Simulation summary

crystal	case	theory	remark	transition-state energy (relative to the separated reactants) [eV]	activation barrier (from the adsorbed state) [eV]	shift of the transition-state energy by the inhibitor (inhibited less uninhibited surface, each at its best site) [eV]	reaction energy (from the separated reactants to the adsorbed products) [eV]	reaction energy (from the separated reactants to the separated products) [eV]
amorphous SiO2 with 4.1 OH per nm²	reaction Ru(chd)(CO)3 → Ru(chd)(CO)2* + CO (Ru(chd)(CO)3 = tricarbonyl(1,3-cyclohexadiene)ruthenium) at a full inhibitor layer of acetic acid (bound by AcOH + OH* → C2H3O2* + H2O; 3.4 per nm²), 1.45 nm² cell	ωB97M-V//r2SCAN+rVV10	not checked against measurements; one patch of a glass that a learned potential made; the slab has a lower form	0.68	1.48	0.08	0.35	0.65